DFT results

Within GGA-PBEsol, trigonal NbBaP₂O₈ (P3̄m1) (remark: doubtful: a missing or small moment may come from starting with too little spin, or none) is found to have a density of states within about 0.4 eV of the Fermi energy of 0.361 states/eV per atom.

cubic RuLaNaH₆ (F4̄3m) was studied in SevenNet-0 (machine-learned potential), where its incompressibility equals 46 GPa.

Within PBEsol+D3(BJ), hexagonal LuI₃ (P6₃/m) (sheared by +5.4% between the [0001] and [112̄0] axes) (remark: doubtful: the differences between the cells may be largely numerical noise or rounding) is found to have a CBM effective mass of 0.72 m0.

Within GGA-PBEsol, Co4PtCu (P-6) is found to have a ρ of 11.97 g/cm^3, a mean nearest-neighbour distance of 2.506 Å, a cell parameter a of 4.385 Å, a c-axis lattice parameter of 4.118 Å and an average nearest-neighbor distance at the 12-coordinate Pt site of 2.541 Å.

Within AM05, cubic Ga₆Sr₄O₁₂S (I4̄3m) is found to have a cell volume per atom of 18.8 Å³ per atom.

Ga6AlN2As5 (Cm) was studied in mBEEF (remark: doubtful: it includes the strain energy of another functional's geometry), where its ΔHf equals -0.32 eV per atom.

tetragonal PdSr₂H₄ (I4/mmm) was studied in RPA@r2SCAN, where its ΔHf equals -0.60 eV per atom.

Within r²SCAN, tetragonal AgWHf (P4/nmm) is found to have a cell volume per atom of 17.9 Å³ per atom.

Within HSE, trigonal NaRbFrSb (P3̄m1) is found to have an elastic stiffness coefficient c33 of 8.06 GPa, an elastic stiffness coefficient c44 of 7.24 GPa, a Poisson's ratio from the Hill-averaged bulk and shear moduli of 0.228, an aggregate compressional wave velocity VP of 2.091 km/s, a polycrystalline transverse sound velocity of 1.241 km/s and a Debye temperature ΘD from the average sound velocity of 114.3 K.

Within r²SCAN, Sr2SnIrO6 (C2/m) is found to have a net magnetic moment μ of 0.10 μB per atom.

Within GGA-PBEsol, tetragonal In₄Ni₈Ti₂ScZr (I4/mmm) is found to have a density of states within about 0.4 eV of the Fermi energy of 0.725 states/eV per atom.

Within PBEsol+DMFT, tetragonal Sn₅Pd₄Co (P4/mmm) is found to have a long-time d-shell moment in the paramagnet (maximum over sites) of 0.332 μB, a largest equal-time local magnetic moment of any d shell of 1.360 μB and a mass enhancement factor of 1.230.

Gd2CuO4 (I4/mmm) (-2.4% uniaxial strain along [100]) was studied in PBEsol+DMFT, where its long-time d-shell moment in the paramagnet (maximum over sites) equals 0.219 μB, its largest equal-time local magnetic moment of any d shell equals 0.788 μB and its mass enhancement factor equals 1.941.

Nb2TaSiGe5 (C2) (+1.2% biaxial strain in the (001) plane) was studied in GGA-PBEsol, where its cell volume per atom equals 15.9 Å³ per atom.

Within PET-OMAD-S (machine-learned potential), hexagonal AlTa₁₂Si₅C₆ (P6̄2m) is found to have an incompressibility of 205 GPa.

Within r²SCAN, rhombohedral WTe₂F (R3̄m) is found to have a ΔHf of -0.25 eV per atom.